Simulation summary

Calculations on C(i) migration in gallium phosphide (GaP) (path: the lowest for long-range travel, charge +2) with PBEsol (remark: not checked against measurements) yield a lowest principal value of the migration dipole tensor, P_saddle − ⟨P_ground⟩ with the ground state averaged over its orientations (positive when it dilates the lattice) of -4.1 eV, an intermediate principal value of the saddle-point elastic dipole tensor relative to the orientation-averaged ground state (positive = expansive) of 2.3 eV and a largest principal value of the saddle-point elastic dipole tensor relative to the orientationally averaged ground-state dipole tensor (positive for lattice expansion) of 8.5 eV. With rev-vdW-DF2, we obtain for the band of the O-H stretch of OH bonded to Zn (one mode per cell) at the reacting site before the step Zn-O-H* + Hf(NMe2)4 → Zn-O-Hf(NMe2)3* + HNMe2 (earlier: ZnMe2 binds at O-H and loses Me as CH4, then H2O replaces the grafted group's Me with OH, releasing CH4) on α-cristobalite SiO2(101) with 4.9 single silanols per nm² (1.6 nm² cell) (remark: not checked against measurements) a surface-normal component of the infrared intensity per cell of 4.4 km/mol. Calculations on the Sc(Si)-V(Si) complex in 4H-silicon carbide (on two quasi-cubic Si lattice sites, total spin moment 1 μB in the 0 charge state and 2 μB in the -1 charge state) with HISS + one-dimensional multiphonon theory with HSE06 coupling (remark: the same atoms are lower as another defect; the spin is unsure; may be a broken-symmetry spin state; from an extrapolated curve; other routes probably dominate; such values missed their lab check badly, and real capture can be far faster) yield a hole trapping cross-section at 300 K, direct multiphonon mechanism, trap charge -1 before capture of 3.1e-16 cm². With r2SCAN, we obtain for interstitial Mg in amorphous Ru80P20 (optimized from starting points in the largest free-volume pockets, avg. over sites) (remark: a learned potential made the glass) a q_Bader(Mg) at the energy minimum of 1.60 e, a volume enclosed by the zero-flux surfaces around Mg at its equilibrium site of 4.7 Å3, an atomic magnetic moment of Mg at a local energy minimum of 0 Bohr magnetons and a relaxed NN distance around Mg of 2.49 Å. With DD-PBE0 on HSE06 geometries, we obtain for B(N) in c-boron nitride (charge -1, spin 1/2, about C3v symmetry, nucleus: B with 3 N at 1.57 to 1.59 Å and 1 B at 1.60 Å, 1.6 Å from the atom with the most spin, mean of 3 alike) an a_iso(¹¹B) of 5.72 MHz, an axial part b of the boron-11 hyperfine tensor (where A∥ = a + 2b) of 4.02 MHz, a ¹¹B quadrupolar coupling constant C_Q of -2.64 MHz and a N↑ − N↓ in the atom's Voronoi cell of 0.025 electrons. Calculations on gaseous Y(MeCp) (name: (methylcyclopentadienyl)yttrium) with G0W0@ωB97X-D3(BJ)//ωB97X-D3(BJ) (remark: not checked against measurements; a ground state's spin is unsure) yield an IE of occupied level 7, numbered from the top with degenerate levels merged of 13.7 eV, an IE of occupied level 8, numbered from the top with degenerate levels merged of 14.7 eV, an IE of occupied level 9, numbered from the top with degenerate levels merged of 14.8 eV, an IE of occupied level 10, numbered from the top with degenerate levels merged of 16.9 eV, an IE of occupied level 11, numbered from the top with degenerate levels merged of 17.8 eV and an IE of occupied level 12, numbered from the top with degenerate levels merged of 18.2 eV. With PBEsol ΔSCF on r2SCAN geometries, we obtain for the Ge(Zr)-Ta(Zr) complex in baddeleyite (zirconia) (charge -1, atom: O with 1 Ta at 2.07 Å and 2 Zr at 2.15 to 2.17 Å, 2.1 Å from the defect) (remark: such values missed their lab check) an O 1s XPS chemical shift vs. the equivalent site in the defect-free crystal of -0.53 eV and an O 1s core-level shift with respect to the site-averaged pristine bulk value of -0.31 eV. With HISS, we obtain for Zn on Ga's site in beta-Ga2O3 (space group C2/m) (on the Ga site with 4 O neighbours at a mean 1.84 Å, net spin 2 μB at charge +1 and 1 μB at charge 0, in a metastable form at charge 0) (remark: the host also self-traps holes; such barriers missed their lab check, and real ones can be far lower) an E_b,p (classical, CC diagram, q = 0 before capture) of 0.00 eV and a Marcus barrier for hole capture in charge state 0 of 0.00 eV.